Calculated properties

Task: estimate the VASP (PBEsol with hybrid band edges) result for GaSb containing 10^15.8 Be atoms/cm³, grown at 550 °C and anion richness 1 (0 = anion-poor, 1 = anion-rich).
Answer: log10 of the holes per cm³ 17.38, log10 of the compensating charge per cm³ 14.66 and supersaturation -1.08 eV

Task: estimate the DFT-r2SCAN result for Si: the Si(001) surface with 1 F, 1 Ge and 1 H added, and 1 Si removed, structure 1ad5b3.
Answer: energy from the start -0.41 eV

Task: estimate the r²SCAN+rVV10 result for TlTcO4Cl2 (space group Fmm2).
Answer: volume 22 Å³/atom

Task: estimate the DFT-HSE06 result for As1 O2 Tl1 (space group C2/c, #15).
Answer: theoretical band gap 2.5 eV

Task: estimate the r²SCAN+rVV10 result for the (0001) face of Cs1 La3 Sb2 Te2 (space group P6_3/mmc, #194).
Answer: surface energy 0.4 J/m2

Q: What does r²SCAN, against HSE06's band edges give for a hydrogen interstitial in Cl6 Na3 Rh1 (space group P-31c, #163)?
A: The defect's deepest level, from the nearer band edge is 1.64 eV, the defect's donor level, below the conduction-band bottom is 1.64 eV and the interstitial hydrogen's acceptor level above the valence-band top is 2.22 eV.

Task: estimate the DFT-r2SCAN result for Ca2 Ge4 Mg4 Nd1 (space group Immm, #71).
Answer: density 4.13 g/cm³, energy above competing phases 35 meV/atom and states at Fermi level 0.23 per eV per atom

Q: What does BEEF-vdW give for Al1 Be4 Ni1 (space group F-43m, #216)?
A: The theoretical band gap is 0.0 eV.